Relaxed structures from a DFT study of these cases:
- a C dangling bond (backed by three Si, a C adatom over a second-layer C) with added H near the interface of nitrided SiO2 on the polar faces of 4H-SiC
- a C dangling bond (backed by three Si, a C adatom over a second-layer C) near the interface of nitrided SiO2 on the polar faces of 4H-SiC

They can include metastable forms and reference structures, such as a clean host or a free molecule. Learned potentials proposed many of the starting structures, and made any amorphous part.

A periodic cell (C83H3N13O62Si122, charge +1, net moment 1 μB), relaxed in HSE06:
283
Lattice="11.0972 0 0 -0.4268 11.089 0 -0.4669 -0.38 26.8402" pbc="T T T"
C 7.983 0.7 0.562
C 2.025 2.062 0.732
C 3.281 7.292 0.705
C 0.198 7.945 0.694
C 10.123 2.94 0.821
C 6.33 6.518 0.766
C 1.207 5.059 0.888
N 8.367 8.788 0.915
N 5.398 9.568 0.895
N 10.538 10.971 0.924
N 5 1.379 0.952
N 7.089 3.61 0.998
N 4.187 4.286 1.002
N 9.24 5.825 1.035
N 2.443 10.251 0.967
Si 9.723 1.135 1.327
Si 5.019 7.856 1.301
Si 1.984 8.551 1.346
Si 10.039 9.288 1.313
Si 7.097 10.009 1.274
Si 1.571 0.326 1.378
Si 6.676 1.904 1.368
Si 3.753 2.59 1.384
Si 0.759 3.332 1.444
Si 2.939 5.518 1.443
Si 8.039 7.078 1.422
Si 4.132 10.76 1.383
Si 8.769 4.137 1.452
Si 5.835 4.779 1.456
Si -0.168 6.25 1.484
C 9.676 1.136 3.232
C 4.984 7.776 3.216
C 1.983 8.5 3.245
C 10.118 9.241 3.229
C 7.121 10.032 3.203
C 1.57 0.383 3.269
C 6.703 1.859 3.261
C 3.704 2.594 3.28
C 0.738 3.336 3.313
C 8.824 4.09 3.32
C 5.848 4.831 3.323
C 2.873 5.567 3.313
C -0.128 6.29 3.337
C 7.97 7.059 3.298
C 4.133 10.737 3.27
Si 6.268 0.143 3.888
Si 3.278 0.873 3.905
Si 0.292 1.607 3.898
Si 8.399 2.355 3.901
Si 5.417 3.091 3.911
Si 2.445 3.832 3.926
Si 10.54 4.563 3.935
Si 7.549 5.33 3.934
Si 4.574 6.066 3.916
Si 1.582 6.79 3.918
Si 9.682 7.541 3.916
Si 6.689 8.302 3.869
Si 3.701 9.008 3.872
Si 0.714 9.743 3.885
Si 8.83 10.49 3.856
C 6.266 0.141 5.789
C 3.28 0.878 5.802
C 0.291 1.613 5.795
C 8.403 2.354 5.796
C 5.419 3.095 5.804
C 2.437 3.838 5.814
C 10.54 4.572 5.818
C 7.549 5.327 5.817
C 4.567 6.067 5.806
C 1.578 6.795 5.81
C 9.68 7.541 5.806
C 6.684 8.288 5.779
C 3.702 9.008 5.78
C 0.719 9.744 5.787
C 8.827 10.487 5.766
Si 1.573 0.38 6.409
Si 9.681 1.117 6.4
Si 6.697 1.861 6.414
Si 3.713 2.602 6.422
Si 0.727 3.339 6.417
Si 8.825 4.085 6.41
Si 5.839 4.828 6.418
Si 2.863 5.567 6.42
Si -0.135 6.307 6.413
Si 7.967 7.056 6.413
Si 4.983 7.789 6.416
Si 2 8.519 6.419
Si 10.108 9.265 6.408
Si 7.119 10.005 6.405
Si 4.132 10.732 6.41
C 1.576 0.381 8.301
C 9.682 1.117 8.288
C 6.695 1.865 8.306
C 3.712 2.606 8.312
C 0.724 3.344 8.308
C 8.819 4.09 8.294
C 5.832 4.828 8.308
C 2.861 5.566 8.308
C -0.138 6.313 8.301
C 7.967 7.055 8.308
C 4.979 7.783 8.311
C 1.999 8.519 8.32
C 10.108 9.271 8.304
C 7.117 10.004 8.303
C 4.132 10.73 8.309
Si -0.127 -0.097 8.933
Si 7.979 0.637 8.932
Si 4.987 1.367 8.93
Si 2.009 2.098 8.92
Si 10.095 2.846 8.883
Si 7.11 3.596 8.915
Si 4.131 4.333 8.945
Si 1.152 5.09 8.905
Si 9.251 5.818 8.911
Si 6.258 6.553 8.933
Si 0.284 8.039 8.93
Si 8.401 8.782 8.928
Si 5.411 9.5 8.939
Si 2.425 10.242 8.946
Si 3.277 7.283 8.954
C -0.118 -0.085 10.838
C 7.987 0.645 10.837
C 4.985 1.365 10.822
C 2.008 2.098 10.817
C 10.087 2.853 10.757
C 7.103 3.601 10.809
C 1.146 5.102 10.793
C 9.251 5.819 10.815
C 6.258 6.551 10.83
C 0.272 8.05 10.839
C 8.403 8.792 10.824
C 5.408 9.487 10.841
C 4.131 4.334 10.853
C 3.266 7.269 10.867
C 2.422 10.234 10.854
Si 0.705 3.357 11.275
Si 9.708 1.148 11.45
Si 6.689 1.875 11.43
Si 8.813 4.078 11.364
Si -0.138 6.327 11.412
Si 7.965 7.067 11.415
Si 7.11 10.009 11.448
Si 1.585 0.381 11.496
Si 3.712 2.602 11.45
Si 5.841 4.834 11.465
Si 2.841 5.54 11.503
Si 4.974 7.758 11.488
Si 1.982 8.504 11.474
Si 10.1 9.299 11.463
Si 4.137 10.727 11.451
C 0.673 3.391 13.101
C 6.691 1.894 13.298
C 3.716 2.595 13.332
C 8.815 4.08 13.296
C 7.968 7.082 13.28
C 7.104 10.022 13.334
C 4.142 10.709 13.339
C 1.608 0.381 13.447
C 9.747 1.183 13.363
C 5.875 4.842 13.38
C -0.161 6.339 13.39
C 4.955 7.726 13.41
C 1.959 8.475 13.357
C 10.094 9.336 13.372
C 2.818 5.481 13.455
Si 10.524 4.589 13.568
Si 6.255 0.17 13.94
Si 8.405 2.359 13.918
Si 7.601 5.371 13.898
Si 9.626 7.634 13.937
Si 3.675 8.987 13.919
Si 8.79 10.567 13.949
Si 3.345 0.877 13.987
Si 0.411 1.754 13.971
Si 5.427 3.13 13.98
Si 2.308 3.687 13.958
Si 6.676 8.285 13.963
Si 4.542 5.973 14.066
Si 1.57 6.734 14.073
Si 0.709 9.726 14.053
C 1.352 2.73 15.348
H 6.702 8.269 15.442
O 7.958 5.439 15.495
O 3.468 8.95 15.538
O 3.656 0.956 15.607
O 8.395 2.216 15.553
N 9.486 7.763 15.646
O 8.547 10.756 15.579
N 6.309 0.43 15.676
N 5.363 3.111 15.736
O 4.554 5.68 15.7
N 1.633 6.791 15.837
N 0.714 9.41 15.794
Si 7.923 0.777 16.191
Si 5.059 1.472 16.283
Si 2.116 8.439 16.271
H 1.406 2.669 16.43
Si 9.019 6.276 16.387
O 10.416 5.389 16.545
Si 5.019 4.496 16.738
Si -0.635 8.752 16.686
Si 0.618 6.224 17.146
O 6.143 5.168 17.696
O 8.3 6.662 17.745
O -0.01 7.626 17.683
O 7.916 0.896 17.764
O 3.933 3.927 17.838
O 2.542 8.434 17.797
O 9.777 9.664 17.825
O 4.912 1.522 17.894
Si 6.925 6.321 18.515
O 1.138 5.628 18.58
O 6.052 7.678 18.654
O 0.321 0.612 18.79
Si 4.006 2.58 18.757
O 2.526 1.966 18.939
Si 10.031 10.459 19.209
Si 7.633 0.382 19.264
Si 2.482 8.835 19.346
O 6.05 10.329 19.285
O 2.114 10.405 19.409
Si 1.743 0.718 19.565
Si 5.574 8.822 19.703
O 9.021 -0.24 19.756
O 7.453 5.791 19.933
O 3.981 8.716 19.913
Si 0.684 6.353 20.016
O 7.413 1.714 20.139
O 10.148 6.186 20.116
O 1.438 7.811 20.055
O 4.617 2.781 20.224
O -0.367 9.813 20.557
Si 8.815 5.491 20.758
O 8.931 3.865 20.855
O 6.232 8.456 21.121
O 1.41 0.872 21.152
Si 7.916 2.692 21.34
O 1.196 5.656 21.389
Si 5.127 2.606 21.748
Si 0.21 10.686 21.826
O 6.545 3.377 21.885
O 7.621 10.408 22.149
O 5.441 1.071 22.169
O 8.574 6.097 22.224
O 8.635 1.825 22.503
Si 6.619 9.198 22.486
O 10.527 0.059 22.765
O 3.992 3.116 22.757
O 1.264 9.93 22.795
Si 8.97 0.321 23.003
Si 1.294 5.771 22.997
O 5.332 9.806 23.24
O 7.345 8.142 23.419
Si 5.291 0.226 23.541
O 1.841 4.36 23.526
Si 7.734 6.592 23.491
O 2.337 6.911 23.456
O 6.402 5.698 23.689
O -0.091 6.103 23.751
O 3.734 0.205 23.882
Si 3.188 3.659 24.037
Si 2.034 10.361 24.162
O 8.62 0.005 24.568
O 4.579 7.315 24.688
O 6.146 0.85 24.788
O 4.196 4.681 24.781
Si 5.29 5.864 24.838
O 8.644 6.538 24.804
Si 2.984 7.521 24.796
O 2.547 9.05 24.928
O 1.514 0.142 25.131
O 2.647 2.542 25.075
Si 10.126 6.046 25.107
O -0.051 2.168 25.234
O 8.276 2.354 25.367
Si 7.606 0.855 25.519
O 9.97 4.471 25.491
Si 1.427 1.659 25.691
Si 9.733 2.91 25.841
O 2.538 6.715 26.142
O -0.301 7.136 26.144
O 6.1 5.875 26.229
H 0.779 4.685 26.639

A periodic cell (C83H3N13O62Si122), relaxed in r2SCAN:
283
Lattice="11.0972 0 0 -0.4268 11.089 0 -0.4669 -0.38 26.8402" pbc="T T T"
C 7.981 0.698 0.55
C 2.022 2.057 0.723
C 3.282 7.285 0.706
C 0.205 7.942 0.698
C 10.125 2.936 0.806
C 6.337 6.511 0.767
N 4.999 1.375 0.933
C 1.21 5.054 0.876
N 8.37 8.78 0.895
N 5.399 9.561 0.875
N 10.538 10.965 0.907
N 7.09 3.606 0.983
N 4.188 4.281 0.985
N 9.247 5.819 1.018
N 2.442 10.245 0.951
Si 9.724 1.131 1.317
Si 5.022 7.847 1.291
Si 1.988 8.545 1.344
Si 10.041 9.282 1.305
Si 7.098 10.002 1.26
Si 1.57 0.321 1.369
Si 6.675 1.9 1.359
Si 3.751 2.586 1.374
Si 0.759 3.328 1.438
Si 8.773 4.132 1.443
Si 5.837 4.774 1.449
Si 2.939 5.511 1.439
Si 8.046 7.071 1.416
Si 4.132 10.754 1.369
Si -0.163 6.245 1.48
C 9.678 1.13 3.222
C 6.703 1.853 3.25
C 4.987 7.766 3.208
C 1.986 8.49 3.24
C 10.12 9.231 3.22
C 7.123 10.023 3.189
C 1.57 0.375 3.26
C 3.704 2.589 3.271
C 0.739 3.33 3.307
C 8.828 4.084 3.312
C 5.848 4.825 3.316
C 2.874 5.558 3.308
C -0.124 6.28 3.332
C 7.978 7.051 3.291
C 4.135 10.729 3.255
Si 8.832 10.481 3.849
Si 6.27 0.135 3.88
Si 3.28 0.866 3.9
Si 0.294 1.603 3.899
Si 8.401 2.349 3.897
Si 5.418 3.085 3.908
Si 2.444 3.825 3.932
Si 10.543 4.556 3.942
Si 7.551 5.322 3.934
Si 4.571 6.056 3.921
Si 1.584 6.779 3.924
Si 9.688 7.529 3.922
Si 6.694 8.29 3.865
Si 3.704 9.001 3.869
Si 0.716 9.734 3.88
C 6.27 0.132 5.779
C 3.282 0.87 5.794
C 0.293 1.607 5.795
C 8.406 2.347 5.79
C 5.42 3.089 5.796
C 2.435 3.831 5.821
C 10.545 4.564 5.827
C 7.55 5.317 5.816
C 4.561 6.055 5.814
C 1.58 6.783 5.816
C 9.69 7.522 5.814
C 6.69 8.273 5.771
C 3.705 8.999 5.774
C 0.72 9.731 5.776
C 8.829 10.472 5.753
Si 1.573 0.364 6.403
Si 9.681 1.102 6.397
Si 6.698 1.856 6.411
Si 3.715 2.596 6.425
Si 0.728 3.334 6.446
Si 8.828 4.077 6.423
Si 5.84 4.82 6.428
Si 7.974 7.043 6.425
Si 4.988 7.779 6.418
Si 2.002 8.509 6.422
Si 10.11 9.252 6.411
Si 7.121 9.99 6.399
Si 4.136 10.725 6.408
Si 2.853 5.556 6.456
Si -0.122 6.29 6.452
C 1.575 0.355 8.281
C 9.675 1.093 8.273
C 6.695 1.862 8.295
C 3.715 2.603 8.307
C 0.725 3.325 8.344
C 8.826 4.083 8.301
C 5.835 4.822 8.313
C -0.116 6.291 8.35
C 7.977 7.041 8.317
C 4.989 7.776 8.306
C 2.002 8.509 8.315
C 10.109 9.255 8.3
C 7.118 9.986 8.29
C 4.135 10.725 8.302
C 2.842 5.556 8.355
Si -0.129 -0.114 8.93
Si 7.963 0.619 8.917
Si 4.989 1.366 8.928
Si 2.014 2.065 8.912
Si 10.088 2.817 8.893
Si 7.118 3.592 8.928
Si 9.268 5.809 8.949
Si 6.267 6.548 8.945
Si 8.404 8.771 8.938
Si 5.414 9.495 8.94
Si 2.429 10.228 8.943
Si 4.132 4.332 8.963
Si 1.145 5.046 9.044
Si 3.288 7.288 8.958
Si 0.289 8.035 8.954
C 10 2.755 10.727
C -0.132 -0.089 10.837
C 7.921 0.605 10.805
C 4.985 1.375 10.815
C 2.067 1.962 10.757
C 7.12 3.607 10.814
C 9.288 5.819 10.847
C 6.274 6.557 10.843
C 0.276 8.108 10.85
C 8.404 8.787 10.836
C 5.413 9.498 10.841
C 2.447 10.198 10.845
C 4.128 4.35 10.866
C 3.323 7.334 10.851
C 1.195 5.253 10.997
Si 9.602 1.082 11.419
Si 6.68 1.883 11.43
Si 3.697 2.599 11.431
Si 8.85 4.066 11.403
Si 7.988 7.058 11.445
Si 1.615 0.308 11.498
Si 0.564 2.691 11.514
Si 5.859 4.835 11.479
Si 2.92 5.663 11.517
Si -0.133 6.429 11.514
Si 5.006 7.788 11.498
Si 1.999 8.509 11.489
Si 10.096 9.313 11.486
Si 7.096 9.995 11.457
Si 4.141 10.739 11.454
C 0.944 4.259 12.16
C 9.621 1.13 13.305
C 6.667 1.921 13.302
C 3.657 2.649 13.312
C 8.918 4.074 13.289
C 7.993 7.087 13.312
C 7.086 10.023 13.348
C 4.13 10.755 13.346
C 5.916 4.864 13.396
C 2.909 5.627 13.446
C 4.982 7.773 13.424
C 1.978 8.515 13.377
C 10.089 9.351 13.404
C 1.61 0.349 13.475
C -0.143 6.406 13.453
Si 0.302 1.701 13.583
Si 2.226 3.89 13.563
Si -0.347 4.542 13.563
Si 6.245 0.195 13.944
Si 8.402 2.389 13.912
Si 7.686 5.349 13.909
Si 3.687 9.028 13.936
Si 3.31 0.926 13.989
Si 5.398 3.168 13.973
Si 9.652 7.644 13.986
Si 6.695 8.292 13.987
Si 8.761 10.556 13.967
Si 4.601 6.03 14.088
Si 1.588 6.793 14.094
Si 0.711 9.736 14.086
C 0.706 3.313 14.572
O 7.998 5.43 15.523
H 6.715 8.279 15.468
O 3.619 1.023 15.613
O 8.394 2.225 15.554
O 3.486 8.996 15.562
O 8.528 10.756 15.602
N 6.288 0.452 15.689
N 5.352 3.141 15.736
H 0.668 3.245 15.658
O 4.614 5.746 15.729
N 9.49 7.787 15.7
N 0.724 9.436 15.835
N 1.667 6.827 15.876
Si 7.911 0.795 16.196
Si 5.04 1.505 16.284
Si 2.141 8.476 16.307
Si 9.037 6.287 16.423
Si 5.028 4.526 16.741
O 10.432 5.429 16.655
Si -0.628 8.777 16.724
Si 0.646 6.271 17.183
O 6.156 5.155 17.735
O 0.03 7.68 17.74
O 7.91 0.917 17.776
O 3.922 3.966 17.837
O 8.298 6.684 17.776
O 2.584 8.481 17.836
O 4.901 1.551 17.902
O 9.752 9.688 17.853
Si 6.924 6.33 18.533
O 1.187 5.673 18.616
O 6.035 7.684 18.67
O 0.341 0.629 18.809
Si 4.008 2.625 18.762
O 2.533 2.014 18.997
Si 10.034 10.486 19.226
Si 7.64 0.416 19.28
O 6.072 10.344 19.323
Si 2.504 8.871 19.385
O 2.142 10.445 19.458
Si 1.755 0.752 19.597
Si 5.589 8.832 19.727
O 9.041 -0.168 19.794
O 7.452 5.814 19.964
Si 0.705 6.389 20.035
O 3.998 8.748 19.974
O 10.163 6.223 20.134
O 1.46 7.849 20.107
O 7.407 1.755 20.152
O 4.651 2.841 20.221
O -0.369 9.817 20.568
Si 8.826 5.527 20.772
O 8.945 3.898 20.887
O 6.267 8.441 21.134
O 1.4 0.888 21.187
Si 7.928 2.719 21.359
O 1.212 5.661 21.398
Si 5.138 2.632 21.747
Si 0.212 10.681 21.839
O 6.559 3.396 21.929
O 5.44 1.084 22.148
O 8.589 6.145 22.237
O 7.609 10.426 22.154
O 8.658 1.836 22.509
Si 6.618 9.206 22.497
O 10.53 0.04 22.792
O 3.988 3.126 22.755
O 1.272 9.91 22.796
Si 8.975 0.327 23.009
Si 1.301 5.785 23.004
O 5.311 9.812 23.225
Si 5.283 0.24 23.521
Si 7.735 6.617 23.504
O 2.353 6.926 23.453
O 7.338 8.17 23.462
O 1.836 4.375 23.556
O 6.402 5.711 23.674
O -0.093 6.126 23.74
O 3.724 0.228 23.862
Si 3.189 3.663 24.044
Si 2.042 10.361 24.158
O 8.619 0.004 24.573
O 4.593 7.32 24.708
O 6.14 0.862 24.771
O 4.205 4.681 24.787
Si 5.301 5.864 24.838
O 8.64 6.541 24.822
Si 2.996 7.527 24.8
O 2.579 9.064 24.934
O 1.511 0.133 25.126
O 2.65 2.534 25.073
Si 10.129 6.049 25.101
O -0.054 2.158 25.215
O 8.268 2.362 25.354
Si 7.598 0.86 25.515
O 9.977 4.466 25.464
Si 1.424 1.653 25.685
Si 9.732 2.908 25.827
O 2.525 6.704 26.127
O -0.284 7.139 26.128
O 6.133 5.86 26.218
H 0.787 4.68 26.626
